Calculated properties

- Ca2PtAu(010) (P2_1/m), 8.8 Å thick: DFT-PBEsol workfunction 3.14 eV
- Zr2Co2Sn(110) (Cmmm), 7.4 Å thick: v2-sregTM workfunction 3.63 eV
- IrNi(001) (I4_1/amd), 11.2 Å thick: WC workfunction 5.42 eV
- IrIn2O6(001) (Pnnm), 8.7 Å thick: DFT-PBEsol workfunction 4.95 eV
- PdAg3(100) (Pmmn), 9.3 Å thick: TASK workfunction 4.08 eV
- ZrNiSi(001) (P4/nmm), 19.0 Å thick: DFT-PBEsol workfunction 3.07 eV
- LaPdGaAl (R3m), (11-20) surface, 4.2 Å film: DFT-HSE06 workfunction 3.72 eV
- Ti6CBi2(101) (I4/mmm), 14.5 Å thick: SOGGA workfunction 3.90 eV
- Ta2Te3, neutral Ta vacancy (11-fold site) in a sheet, 30-atom cell: DFT-HSE06 (remark: doubtful) workfunction 4.79 eV
- Nb2CN(11-20) (P-6m2), 6.0 Å thick: v2-sregTM workfunction 3.99 eV
- AgSn4Sb5(110) (I4/mmm), 12.0 Å thick: SOGGA workfunction 4.46 eV
- GeSiCSn(100) (Pmm2), 12.6 Å thick: DFT-HSE06 workfunction 4.72 eV
- Sc4InAl, (11-20) surface slab, around 7 angstroms thick, outermost aluminum swapped out for germanium: DFT (LDA) workfunction 3.87 eV
- Mg3La3PdIn2, (10-10) film, about 13 Å thick (on the ordered crystal's own axes), with Ga for the outermost In: DFT-HSE06 workfunction 2.83 eV
- Mo2C(001) (Pnnm), 10.5 Å thick: DFT-PBEsol workfunction 4.42 eV [expt.: Mo2C (phase not stated): work function 4.74 eV]
- Fe3Co4, (001) surface slab, film thickness ~10 Å, {100}-oriented with respect to the parent cubic axes, Mn in place of the outermost Co: WC workfunction 3.41 eV